First-principles data

AgPtF6 (space group Cmcm)
functional: r2SCAN
maximum on-site magnetic moment: 0.40 Bohr magnetons
saturation magnetization: 0.00 T
energy advantage of parallel spin alignment over the best alternative arrangement: -11.2 meV per magnetic atom

Ti$_4$Mn$_3$Fe$_5$ (space group P$\bar{3}$m1)
functional: r2SCAN
maximum on-site magnetic moment: 3.48 Bohr magnetons
saturation magnetization: 0.57 T
unsigned degree of spin polarisation at E$_F$: 10 %
energy advantage of parallel spin alignment over the best alternative arrangement: -49 meV per magnetic atom

ZrMoPd$_6$ (space group P6$_3$/mmc)
functional: r2SCAN
maximum on-site magnetic moment: 1.82 Bohr magnetons
saturation magnetization: 0.22 T
unsigned degree of spin polarisation at E$_F$: 77 %
energy advantage of parallel spin alignment over the best alternative arrangement: 66 meV per magnetic atom

Na$_2$FeScO$_4$ (space group P2/m)
functional: r²SCAN+U
maximum on-site magnetic moment: 4.02 Bohr magnetons
saturation magnetization: 0.00 T
energy advantage of parallel spin alignment over the best alternative arrangement: -5 meV per magnetic atom